DFT results

- NbKO3 (P4mm): HSE theoretical bandgap 2.9 eV
- ThCeLi2Se4 (P2/m): HSE theoretical bandgap 0.0 eV